First-principles data

B3LYP-D4/C-PCM with no outer waters gives the aqueous [Co(NH2OH)(OH)(H2O)4]⁺ ion (octahedral, quartet, ligand bound by 1 amine N, protonated at O on N; ligand, in any protonation state: hydroxylamine) a bond length from Co to the ligand's amine N of 2.170 Å, a bond length from Co to hydroxide of 1.991 Å, a shortest bond length from Co to water of 2.151 Å and a longest bond length from Co to water of 2.188 Å.